Substitutional Pt adjacent to substitutional As in Si (charge 0, spin 1/2, about Cs symmetry, nucleus: Si with 3 Si at 2.34 to 2.36 Å and 1 As at 2.38 Å, 3.88 Å from the atom with the most spin, mean of 2 alike) was studied in PBEsol on HSE06 geometries, where its net spin on the atom (in its Voronoi cell) equals 0.016 electrons. Within DD-PBE0 on HSE06 geometries, C on O's site next to F on O's site in monoclinic HfO2 (P21/c) (charge +2, spin 1/2, on the O site with 3 Hf at a mean 2.08 Å and the O site with 3 Hf at a mean 2.08 Å, about C1 symmetry, nucleus: Hf with 5 O at 2.09 to 2.16 Å, 1 C at 2.20 Å and 1 F at 2.25 Å, 2.2 Å from the atom with the most spin) is found to have a net spin on the atom (in its Voronoi cell) of 0.030 electrons. H at an interstitial site adjacent to a Ge-for-Si substitution in 4H-SiC (4H polytype, charge 0, spin 1/2, on the quasi-cubic site of Si, about Cs symmetry, nucleus: C with 4 Si at 1.89 to 1.91 Å and 1 H at 2.09 Å, 2.09 Å from the atom with the most spin) was studied in r²SCAN on HSE06 geometries (remark: this charge is never the stable one), where its net spin on the atom (in its Voronoi cell) equals 0.043 electrons.